amorphous InGaZnO4, In atom (neighbours O at 2.05, 2.06, 2.16 and 2.25 Å; nearest metal In at 3.15 Å; 2.19 Å from the defect) at an O vacancy (charge +1; the missing O was bonded to 2 In and 1 Zn; nearest metals In at 1.9 Å, In at 2.2 Å, Zn at 2.5 Å, Ga at 3.4 Å and Ga at 3.6 Å); HSE06 on r2SCAN geometries (remark: a learned potential made the glass; this form is never the stable one in HSE06); local s spin magnetization inside the PAW sphere 0.037 electrons; p-projected spin density integrated over the atomic PAW sphere 0.035 electrons; d spin density integrated over the atom's PAW sphere 0.006 electrons